Q: What does LAK on r2SCAN geometries give for an O atom (bonded to 3 Ga; 3.47 Å from the defect) at an O vacancy holding one H (charge +1; as H on metal; the missing O was bonded to 1 In and 3 Ga; nearest metals Ga at 1.9 Å, Ga at 1.9 Å, Ga at 2.4 Å, In at 2.7 Å and Ga at 3.2 Å) in In-Ga-O in the amorphous phase (In:Ga at. ratio 1:2) (remark: such values missed their lab check; a learned potential made the glass)?
A: The ¹⁷O C_Q is 5.80 MHz.

Task: estimate the r2SCAN meta-GGA result for sulfur interstitial migration in CuAu-I ordered In₀.₅Ga₀.₅As (an ordered alloy, path: the lowest for long-range travel within one plane, charge 0) (remark: not checked against measurements).
Answer: migration energy 0.87 eV

Task: estimate the one-shot HSE06 on r2SCAN+rVV10 orbitals and geometries result for a free-standing (-101) slab of monoclinic (P21/c) ZrO₂ with 8 cation layers (with 3 adsorbed NH₃ per face in a 35 Å² surface unit cell) (remark: not checked against measurements; the lowest empty level may be a vacuum state; sensitive to the arrangement of H; the k-mesh can miss a band edge).
Answer: χ (mean of both faces) 0.65 eV

Q: What does HSE06 hybrid DFT give for Co_Mo+V_Te defect complex in free-standing 2H-MoTe₂ single layer (remark: the defect holds the carrier little better than the perfect sheet does; a charge is only barely stable; such values missed their lab check)?
A: The (-/2-) defect level above the top of the valence band is 1.50 eV, the (-/2-) defect level below the bottom of the conduction band is 0.07 eV and the Fermi-level position of the -1/-2 charge-state transition, with the vacuum level as zero is -3.72 eV.

Task: estimate the r2SCAN with half a core hole result for an O atom (neighbours Ga at 1.86 Å (which has 4 O), In at 2.25 Å (4 O), Zn at 2.25 Å (4 O), In at 2.29 Å (6 O); 2.45 Å from the defect) at an O vacancy (charge 0; the missing O was bonded to 1 In, 1 Ga and 1 Zn; nearest metals Ga at 1.5 Å, In at 1.7 Å, Zn at 2.0 Å, Ga at 3.1 Å and Zn at 3.5 Å) in amorphous In-Ga-Zn-O (In:Ga:Zn = 2:1:1) (broadening = 1 eV, energy calibrated to expt. ZnO peak) (remark: not checked against measurements; a learned potential made the glass).
Answer: O K-edge absorption cross section at the 1st of 3 peaks 1.13 Mb, O K-edge absorption cross section at the 2nd of 3 peaks 1.19 Mb and O K-edge XANES intensity at the top of peak 3 of 3 (as a cross section) 0.68 Mb

Task: estimate the rev-vdW-DF2 result for H adsorbed on the Si-terminated (112) surface of tetragonal WSi₂ with 6.4 preadsorbed I atoms per nm² (lateral cell area: 1.24 nm²) (remark: the surface itself rearranges).
Answer: shortest H-W distance (adsorbate H, surface W) 1.75 Å

Q: What does rev-vdW-DF2 give for a bilayer of BiTeCl (Te-Bi-Cl from the bottom) sliding from AbC AcB to AbC BaC stacking (sites lettered from the bottom, anions in capitals) (remark: not checked against measurements)?
A: The lattice constant a (taken from the isolated layer and kept fixed) is 4.250 Å, the change in the electrostatic potential rise from the vacuum below to the vacuum above is 45.2 mV and the half the magnitude of the change in 2D out-of-plane polarization on switching is 0.200 pC/m.

Task: estimate the HSE06 on r2SCAN geometries result for Zn₂SnO₄ (P₄₁₂₂) with 12.5% of the Zn sites occupied by Ce (3.1×10²¹ cm⁻³) (ordered array of neutral impurities, 4 nearest-neighbor O, pure host's r2SCAN lattice, spin-orbit coupling neglected) (remark: not checked against measurements; unreliable, as the coarse k-mesh may polarize the carriers falsely).
Answer: magnetic moment per dopant atom 1.03 μ_B, Ce magnetic moment 0.93 μ_B and contribution of Ce's neighbours to the magnetic moment -0.02 μ_B

Q: What does HSE06 hybrid DFT give for an As vacancy near the heterointerface of In₀.₅Al₀.₅As grown pseudomorphically on In₀.₅Ga₀.₅As(001) (8.1 Å into In₀.₅Al₀.₅As from interface 2, local environment 2 Al + 2 In) (remark: one site in one model; one charge is only metastable; this method missed its lab check)?
A: The thermodynamic charge-state transition energy (+1/-1) from the valence band top of In₀.₅Al₀.₅As is 0.97 eV, the CTL (+1/-1) depth below the In₀.₅Al₀.₅As CBM is 0.36 eV, the thermodynamic charge-state transition energy (0/-1) from the valence band top of In₀.₅Ga₀.₅As is 0.66 eV, the CTL (0/-1) depth below the In₀.₅Ga₀.₅As CBM is -0.14 eV, the thermodynamic charge-state transition energy (0/-1) from the valence band top of In₀.₅Al₀.₅As is 0.88 eV and the CTL (0/-1) depth below the In₀.₅Al₀.₅As CBM is 0.45 eV.

Task: estimate the ωB97X-D3(BJ) result for gaseous NiF(iPr-amd)⁻ (doublet, anion of: (N,N'-diisopropylacetamidinato)fluoronickel).
Answer: zero-point energy 6.658 eV

Task: estimate the r2SCAN meta-GGA result for interstitial H near the interfaces of Hf₀.₅Zr₀.₅O₂ on an interfacial SiO₂ layer on Si(001) (in amorphous SiO₂, 1.3 Å from interface 1 (SiO₂ on the top Si(001) surface), bonded to 1 Si for q = +1 and 1 Si for q = -1) (remark: one site in one model; shallow levels aren't counted; its rebonding leaves an atom further out short of a bond; its depth differs with its charge).
Answer: stable charge state at the Si VBM 1 e and stable charge state at the Si CBM -1 e

Task: estimate the ωB97M-V/SMD//B3LYP-D4 with no outer waters result for the aqueous [In(C₂H₃O₂)₃(H₂O)₃] complex (octahedral, singlet, ligand bound by 3 carboxyl O; ligand, in any protonation state: acetate).
Answer: IAO charge on In 1.58 e, mean intrinsic atomic orbital charge per acetate ligand -0.60 e, mean IAO fragment charge per aquo ligand 0.08 e and highest IAO charge on any H atom 0.428 e

Q: What does PBEsol ΔSCF on r2SCAN geometries give for B on Mg's site next to Li on Mg's site in MgO (Fm-3m) (charge 0, atom: O with 1 B at 1.40 Å, 4 Mg at 2.17 to 2.47 Å and 1 Li at 2.23 Å, 1.4 Å from the defect) (remark: such values missed their lab check)?
A: The O 1s BE shift vs. pristine crystal is 1.57 eV.

Q: What does r2SCAN+rVV10 give for the reaction ZnEt* → Zn* + Et* (further dissociation; following ZnEt2 → ZnEt* + Et*; the grafted Zn is bonded to three Al of the surface) on bare Al(111) surface (lateral cell area of 1.10 nm²)?
A: The transition-state interatomic distance of the Zn–C bond broken in the reaction is 2.21 Å and the lower bound on the imaginary vibrational wavenumber of the transition state is 60 cm-1.

Task: estimate the PBEsol on r2SCAN geometries result for an excess Ag atom in non-crystalline HfO₂ (EF = E_CBM − Eg/2) (remark: not checked against measurements; a learned potential made the glass).
Answer: preferred charge state 1 e

Q: What does HSE06 on r2SCAN geometries give for an In atom (bonded to 6 O at 2.09 to 2.32 Å) in In-Zn-O in the amorphous phase (In:Zn at. ratio 1:2) (pristine structure from quench run 5) (remark: such values missed their lab check, which had only other elements; a learned potential made the glass)?
A: The ¹¹⁵In quadrupolar coupling constant C_Q is -237 MHz.